Calculations on Cd3Mg2ZnSe5Te (Cm, no. 8) with PBEsol yield an enthalpy of mixing ΔH_mix from the Cm end members Cd3Zn3Se5Te and Cd3Mg3Se5Te of 9.681 meV/atom.